Simulation summary

* low-density amorphous InGaZnO4 (5.53 g/cm³), Ga atom (bonded to 4 O at 1.81 to 1.86 Å) (the 3rd highest in coupling of 3 such), defect-free quenched configuration #1: LAK on r²SCAN geometries (remark: such values missed their lab check; a learned potential made the glass) gallium-71 quadrupolar coupling C_Q 10.1 MHz